DFT results

Task: estimate the DFT (PBEsol) result for NiGa2P3 (space group No. 8).
Answer: cell volume per atom 18 A^3/atom

Q: What does MACE-MPA-0 (machine-learned potential) give for Ca2ZnO3 (space group P-3m1)?
A: The cell volume per atom is 13 A^3/atom.